| crystal | case | theory | remark | result |
|---|---|---|---|---|
| OH-terminated α-cristobalite SiO2(101) bearing 4.9 single Si–OH groups per square nanometer | surface O atom (bonded to H and Si, and to Zr of the adsorbate; 0.1 Å above the adsorbate-free surface's top heavy atom; one of 2 alike) beside intact adsorbed ZrF4, adsorbate coverage of 0.61 per nm² | r2SCAN ΔSCF on r2SCAN+rVV10 geometries | its lab check passed, but had no case like this | O 1s binding energy (referenced to the vacuum level of the adsorbate-free surface, calibrated to one measured line) 539.64 eV; ΔBE(O 1s) vs. the substrate peak 1.67 eV; initial-state O 1s chemical shift referenced to the substrate signal 1.16 eV; final-state contribution to the O 1s core-level shift relative to the substrate peak 0.51 eV |
| clean α-Al2O3(0001) | surface O atom (bonded to 3 Al, and to W of the adsorbate; 0.1 Å below the adsorbate-free surface's top heavy atom) beside intact adsorbed W(NtBu)2(NMe2)2, adsorbate coverage of 0.73 per nm² | PBEsol ΔSCF on r2SCAN+rVV10 geometries | its lab check passed, but had no case like this | O 1s binding energy (referenced to the vacuum level of the adsorbate-free surface, calibrated to one measured line) 535.40 eV; ΔBE(O 1s) vs. the substrate peak -0.06 eV |
| TiN(001)/m-HfO2(010)/TiN(001) stack | O atom (bonded to 3 Hf at 2.06 to 2.25 Å and 1 La at 2.38 Å; bonded to the added La; 4.4 Å into the monoclinic HfO2(010) from the electrode's outer plane) at La on Hf's site (2.8 Å into the monoclinic HfO2(010) from the electrode's outer plane) in a stack | r2SCAN ΔSCF | atoms' shifts narrowly missed their lab check; one small model of the interface; the stack has a lower, rebuilt form; the oxide's binding energies are probably too high | oxygen 1s photoelectron binding energy E_b below the Fermi level, calibrated to one experimental reference line 531.24 eV |
| hydroxylated (001) surface of monoclinic HfO2 with 7.6 bridging OH groups per nm² | O atom (in ClMoO2; bonded to Mo, and to Hf of the surface) of the adsorbed product of the step O-H* + MoO2Cl2 → O-MoO2Cl* + HCl, adsorbate coverage of 0.95 per nm² | PBEsol ΔSCF on r2SCAN+rVV10 geometries | its lab check passed, but had no case like this; the product may have lower forms | O 1s binding energy (referenced to the vacuum level of the adsorbate-free surface, calibrated to one measured line) 536.10 eV; ΔBE(O 1s) vs. the substrate peak 0.70 eV |
| amorphous InGaZnO4 surface at a coverage of 6.9 OH per nm² | surface O atom (bonded to 3 Ga; 4.1 Å below the adsorbate-free surface's top heavy atom) beside intact adsorbed AlCl3, adsorbate coverage of 0.86 per nm² | HSE06 ΔSCF on r2SCAN+rVV10 geometries | its lab check passed, but had no case like this; one small patch, and a learned potential made the glass; the surface is metastable, as it has a lower form; a bond of the surface opens | O 1s binding energy (referenced to the vacuum level of the adsorbate-free surface, calibrated to one measured line) 535.66 eV; ΔBE(O 1s) vs. the substrate peak 1.12 eV |
| TiO2(001) (anatase, hydroxylated, terminal OH at 4.7 nm⁻²) | surface O atom (bonded to H and Ti, and to Hf of the adsorbate; donating an H bond to O; 0.1 Å below the adsorbate-free surface's top heavy atom) beside the adsorbed product of the step O-H* + HfCl4 → O-HfCl3* + HCl, adsorbate coverage of 0.78 per nm² | PBEsol ΔSCF on r2SCAN+rVV10 geometries | its lab check passed, but had no case like this; the real surface's full reconstruction is left out; the product may have lower forms | O 1s binding energy (referenced to the vacuum level of the adsorbate-free surface, calibrated to one measured line) 537.03 eV; ΔBE(O 1s) vs. the substrate peak 1.34 eV |
| TiN(001)/a-HfO2/a-SiO2/TiN(001) with 1.7 nm⁻² of excess O | O atom (bonded to 1 Si at 1.65 Å and 2 Hf at 2.12 to 2.35 Å; bonded to the added Si; 4.4 Å into the amorphous HfO2 from the electrode's outer plane) at Si on Hf's site (3.4 Å into the amorphous HfO2 from the electrode's outer plane) in a stack | r2SCAN ΔSCF | atoms' shifts narrowly missed their lab check; one small model of the interface; includes a wider rearrangement of the stack; the oxide's binding energies are probably too high | oxygen 1s photoelectron binding energy E_b below the Fermi level, calibrated to one experimental reference line 531.88 eV |
| SiO2 on Si(001) | mean line of the regular O atoms inside the amorphous SiO2 in a stack | HSE06 ΔSCF | one small model of the interface | binding energy of the oxygen 1s core level with respect to the top of the silicon valence band, calibrated on one measured line 532.30 eV |
| bare (111)-oriented iridium surface | O atom (bonded to 3 Ir of the surface) of adsorbed atomic O, adsorbate coverage of 0.98 per nm² | r2SCAN ΔSCF on r2SCAN+rVV10 geometries | - | binding energy of the O 1s photoemission line (zero at the Fermi level, calibrated using one measured line) 530.16 eV |
| hydroxylated (0001) surface of wurtzite ZnO with 5.6 bridging OH groups per nm² | surface O atom (bonded to H and 2 Zn; accepting an H bond from N; 0.3 Å above the adsorbate-free surface's top heavy atom; one of 2 alike) beside intact adsorbed aniline, adsorbate coverage of 0.92 per nm² | PBEsol ΔSCF on r2SCAN+rVV10 geometries | the slab has an unscreened polarization field; the slab's own field lowers the top's lines by roughly 0.2 eV against the substrate's; a bond of the surface opens | O 1s binding energy (referenced to the vacuum level of the adsorbate-free surface, calibrated to one measured line) 534.47 eV; ΔBE(O 1s) vs. the substrate peak 0.94 eV |
| OH/H-terminated Si(100)-(2×1) (one of each per dimer, all OH on the same side of the dimer row) | surface O atom (bonded to Si; accepting an H bond from N, accepting an H bond from O; level with the adsorbate-free surface's top heavy atom) beside reacted Sn(NMe2)4 (split into C6H19N3Sn (with H from the slab, on Si) and C2H6N (on Si)), adsorbate coverage of 0.85 per nm² | r2SCAN ΔSCF on r2SCAN+rVV10 geometries | its lab check passed, but had no case like this; other products may be lower | O 1s binding energy (referenced to the vacuum level of the adsorbate-free surface, calibrated to one measured line) 533.57 eV |
| bare MgO(100) | surface O atom (bonded to 4 Mg, and to Si of the adsorbate; 0.5 Å above the adsorbate-free surface's top heavy atom) beside intact adsorbed SiH2Cl2, coverage 0.71 per nm² | PBEsol ΔSCF on r2SCAN+rVV10 geometries | its lab check passed, but had no case like this; a bond of the surface opens | O 1s binding energy (referenced to the vacuum level of the adsorbate-free surface, calibrated to one measured line) 535.90 eV; ΔBE(O 1s) vs. the substrate peak 1.86 eV |
| amorphous Ta2O5 surface at a coverage of 4.7 OH per nm² | surface O atom (bonded to H and Ta, and to Ti of the adsorbate; 1.0 Å below the adsorbate-free surface's top heavy atom) beside the adsorbed product of the step O-H* + Ti(NMe2)4 → O-Ti(NMe2)3* + HNMe2, adsorbate coverage of 0.79 per nm² | HSE06 ΔSCF on r2SCAN+rVV10 geometries | its lab check passed, but had no case like this; one small patch, and a learned potential made the glass; the surface is metastable, as it has a lower form; the product may have lower forms | O 1s binding energy (referenced to the vacuum level of the adsorbate-free surface, calibrated to one measured line) 536.13 eV; ΔBE(O 1s) vs. the substrate peak 0.82 eV |